Simulation summary

| Formula | Case | Functional | Remark | Ec(0.33 of Γ→Z) − E_CBM in the undoped host [eV] | Doped-minus-undoped energy of the conduction valley at 0.33 of the way from Γ to Z relative to the conduction band edge [eV] |
|---|---|---|---|---|---|
| Si3Ge (P-4m2) with B on 1.04% of the Si sites (3.8×10²⁰ cm⁻³) | ordered alloy, periodic array of neutral dopants, site beside 4 Si, at the undoped r2SCAN lattice, site symmetry -42m, no spin-orbit coupling | r²SCAN | not checked against measurements; another form is close in energy, and other methods may prefer it | 0.189 | 0.018 |
| Si3Ge (P-4m2) with Cd on 2.08% of the Si sites (7.5×10²⁰ cm⁻³) | ordered alloy, periodic array of neutral dopants, site beside 2 Si and 2 Ge, at the undoped r2SCAN lattice, site symmetry mm2, no spin-orbit coupling | TASK on r²SCAN geometries | not checked against measurements; another form is close in energy, and other methods may prefer it; its carriers are neither clearly free nor bound | 0.254 | 0.012 |